Calculated properties

[DFT (LDA)] HgZn2S3 in P21: hole mass (harmonic mean over directions) = 0.259 m_e
[r²SCAN+D3(BJ)] tetragonal Al4GaP2As3 in I-4m2, neutral point defect Ga_Al (next to 2 As and 2 P), 50-atom supercell, elemental reference states (remark: doubtful: it includes the strain energy of another functional's geometry): formation energy = 0.4 eV
[MACE-MPA-0 (machine-learned potential)] TiMo3W2PtAl in Pm: bulk modulus = 258 GPa
[DFT-PBEsol] rhombohedral NbRuO4 in R-3m, neutral point defect V_Nb, 24-atom supercell, elemental reference states: formation energy = 3.5 eV